According to r2SCAN meta-GGA, LaScMg4 (space group Cm) has a mean Bader basin volume (La) of 33.7 Å³, a mean Bader basin volume (Sc) of 23.6 Å³ and a mean Bader basin volume (Mg) of 22.4 Å³.

At the r2SCAN meta-GGA level, Ta6VPt (space group Pm-3) shows a bulk modulus of 221 GPa.

According to r2SCAN+U, AgNiCrF6 (space group P-31c) has an electron density of states mass of 3.2 m_e, an effective density of conduction states at 300 K of 1.4e+20 per cm³, a distance to the next conduction band of its spin of 0.10 eV, a distance to the conduction bottom of the other spin of 0.43 eV, a hole mass of 9.9 m_e and a hole density of states mass of 12 m_e.

According to r2SCAN meta-GGA, BaAuSi3 (space group I4mm) has a formation energy of -0.38 eV/atom.

At the r2SCAN meta-GGA level, 193Ir Mössbauer spectroscopy of LiIrGe (space group P4/nmm) shows an isomer shift against Ir metal (Ir) of -0.34 mm/s.

At the r2SCAN meta-GGA level, MoCrP (space group Pnma) (remark: With all its spins parallel, the crystal lies 40 meV per spin above this order in r2SCAN, which is far less than in the model. So its spins don't follow the model, and none of these values can be relied on) shows a mean spins with what they induce (Cr) of 1.89 μB.

According to r2SCAN+rVV10, RbPdAsS4 (space group I4/mcm) has a formation energy of -0.57 eV/atom.

According to r2SCAN meta-GGA, Hf3TiSb2 (space group Immm) has a mean Bader charge (Hf) of 0.99 e, a mean Bader charge (Ti) of 0.77 e and a mean Bader charge (Sb) of -1.87 e.

At the r2SCAN+U level, Ba2Mn2F11 (space group P3_2) shows an elastic constant (C15) of -1.0 GPa.

At the r2SCAN meta-GGA level, UPdPt6 (space group P4/mmm) shows a states at Fermi level with spin-orbit coupling of 0.94 per eV per atom.

At the r2SCAN meta-GGA level, YRh6Sb4 (space group P-6m2) shows a plasma frequency of 2.39 eV, a rms Fermi velocity of 2.82 ×10⁵ m/s, a resistivity times mean free path of 27.3 ×10⁻¹⁶ Ω m², a lowest plasma frequency of 2.20 eV, a highest plasma frequency of 2.73 eV and a resistivity times mean free path along best axis of 22.6 ×10⁻¹⁶ Ω m².

According to r2SCAN meta-GGA, SrMg2PtSi (space group I4mm) has an elastic constant (C11) of 111 GPa, an elastic constant (C12) of 24.6 GPa, an elastic constant (C13) of 51.1 GPa, an elastic constant (C33) of 110 GPa, an elastic constant (C44) of 29.8 GPa and an elastic constant (C66) of 33.3 GPa.

At the r2SCAN meta-GGA level, CaRhAs2 (space group I4/mmm) shows a mean Bader basin volume (Ca) of 13.5 Å³, a mean Bader basin volume (Rh) of 17.9 Å³ and a mean Bader basin volume (As) of 24.5 Å³.

According to r2SCAN meta-GGA, Rb3KZn2F9 (space group P-3m1) has a mean Bader basin volume (Rb) of 24.6 Å³, a mean Bader basin volume (K) of 16.6 Å³, a mean Bader basin volume (Zn) of 8.0 Å³ and a mean Bader basin volume (F) of 14.6 Å³.

According to r2SCAN meta-GGA, CoCr2Se4 (space group Fd-3m) has a nearest neighbours (Co–Se) of 2.41 Å and a nearest neighbours (Cr–Se) of 2.53 Å.

At the r2SCAN meta-GGA level, IrAl4Ge (space group I4_1/amd) shows an interband ε2 (0.5 eV) of 35, an interband ε2 (0.75 eV) of 13, an interband ε2 (1 eV) of 7.8, an interband ε2 (1.25 eV) of 8.5, an interband ε2 (1.5 eV) of 8.6 and an interband ε2 (2 eV) of 14.

According to r2SCAN meta-GGA, NbCoB (space group P-62m) has a mean Bader basin volume (Nb) of 11.9 Å³, a mean Bader basin volume (Co) of 10.9 Å³ and a mean Bader basin volume (B) of 10.1 Å³.

At the r2SCAN meta-GGA level, Ca2MgZn3Ge4 (space group P-4m2) shows a formation energy of -0.41 eV/atom.

According to r2SCAN meta-GGA, EuHfO3 (space group Imma) has a magnetisation of 1.20 T.

According to r2SCAN shifted to the HSE06 gap + spin-orbit coupling, FrBiS2 (space group R-3m) has a refractive index at 589 nm (across c) of 3.74 and a refractive index at 589 nm (along c) of 3.18.

According to r2SCAN+rVV10, γ-SeO2 (space group Pmc21) has an electrons per atom (filled shells, Se 4p) of 2.1, a band centre from the valence band top (filled shells, Se 4p) of -4.77 eV, an electrons per atom (filled shells, O 2p) of 4.7 and a band centre from the valence band top (filled shells, O 2p) of -2.54 eV.

According to r2SCAN meta-GGA, 121Sb Mössbauer spectroscopy of Pt7Sb (space group Fm-3m) has an isomer shift against InSb (Sb) of 0.01 mm/s and a quadrupole coupling (Sb) of 0.00 mm/s.

At the r2SCAN meta-GGA level, SrTcMnP2 (space group I-4m2) shows a permittivity at 633 nm (ε1) of 3.9 and a permittivity at 633 nm (ε2) of 15.

At the r2SCAN meta-GGA level, 6H-Ba3CaIr2O9 (space group C2/c) shows a magnetic moment of 0.00 μB/atom.

According to r2SCAN+rVV10, K3WS4 (space group Pnma) has a cohesive energy with spin-orbit coupling of 4.03 eV/atom.

At the r2SCAN meta-GGA level, BaSrInNbO6 (space group F-43m) shows a gap slope with pressure of 22.8 meV/GPa, a computed gap slope with log volume of -3.65 eV, a computed least direct gap slope with log volume of -3.74 eV and a hydrostatic bulk modulus of 160 GPa.

At the r2SCAN+rVV10 level, C13H19NO4 (space group P2_1) shows an electron effective mass of 10.00 m_e.

At the r2SCAN meta-GGA level, BiCu2AlS4 (space group I-42m) shows a bulk over shear modulus of 8.72, a longitudinal sound speed of 4.17 km/s, a transverse sound speed of 1.31 km/s, a mean sound speed of 1.50 km/s, a Debye temperature of 161 K and a minimum lattice thermal conductivity of 0.50 W/(m K).

According to r2SCAN+rVV10 shifted to the HSE06 gap, Cs2Ni3Te4 (space group Fmmm) has a refractive index at 589 nm (along a) of 3.51, a refractive index at 589 nm (along b) of 3.62 and a refractive index at 589 nm (along c) of 3.90.

At the r2SCAN meta-GGA level, V3Cr2Mn (space group P4/mmm) shows a quadrupole coupling size (Mn) of 14.3 MHz and a highest NQR line (Mn) of 4.28 MHz.

At the r2SCAN meta-GGA level, Na3PbIn3O8 (space group R-3m) shows a field gradient Vzz (In) of 5.83 ×10²¹ V/m², a field gradient's asymmetry (In) of 0.02, a quadrupole coupling size (In) of 109 MHz and a highest NQR line (In) of 18.1 MHz.

At the r2SCAN+rVV10 shifted to the HSE06 gap level, Rb4In2S5 (space group P-1) shows a refractive index at long wavelengths of 1.98, an electronic permittivity of 3.91, a refractive index at 589 nm of 2.06, a birefringence at long wavelengths of 0.084, a birefringence at 589 nm of 0.101 and a Abbe number of 16.